We ran DFT-HSE06 on Hf1 Mo1 N1 (space group P4/nmm, no. 129) (remark: doubtful: it includes the strain energy of another functional's geometry) and found that its ΔEf is -1.21 eV/atom. When the (010) surface of YNiGa (space group Pnma) (6.4 Å film) is calculated with HSE12, the calculated band-gap energy is 0.00 eV. When Al4 Cu3 Ti7 (space group P4mm, no. 99) is calculated with LAK (remark: doubtful: it includes the strain energy of another functional's geometry), the ΔEf is -0.25 eV/atom. We ran DFT-r2SCAN on Si on the As site in As1 Cu1 Zn1 (space group Cmc2₁, no. 36) (1 in every 8 substituted) and found that its density of states within about 0.4 eV of the Fermi energy is 0.105 states/eV per atom. When Ni4CuAuAl10 (space group C2) is calculated with DFT-r2SCAN, the ΔEf is -0.30 eV/atom. We ran DFT-HSE06 on Ag2 Fe1 Se4 Sn1 (space group Pmn2₁, no. 31) and found that its calculated max. energy gap near EF is 1.194 eV, its calculated highest occupied to lowest unoccupied eigenvalue gap is 1.194 eV and its maximum atom-resolved spin moment is 3.580 μ_B. When Co2 Cu1 Ru1 (space group P4/mmm, no. 123) is calculated with DFT-r2SCAN, the density of states within about 0.4 eV of the Fermi energy is 0.568 states/eV per atom, the degree of spin polarisation around EF is -23.16 % and the maximum atom-resolved spin moment is 2.042 μ_B. When the (11-20) surface of TaTi2O6 (space group P-31m) (9.9 Å film) is calculated with DFT-HSE06, the maximum atom-resolved spin moment is 0.693 μ_B.